First-principles data

[HSE06 hybrid DFT] Cs3ScU2Te6 (C2/m): computed minimum direct band gap = 1.19 eV